Formula & Symmetry & Theory & Hole mass (harmonic mean over directions) [m_e] & Shear modulus (Hill average) [GPa] & Young's modulus (Hill average) [GPa] & Energy of mixing from MgSe and CaSe in the Fm-3m structure [meV/atom] & Poisson's ratio (Hill average) & Longitudinal speed of sound in a polycrystal [km/s] \\
\hline
CaMgSe$_2$ & P4/mmm & r²SCAN & 0.382 & 39.26 & 96.01 & 70.00 & 0.223 & 5.301 \\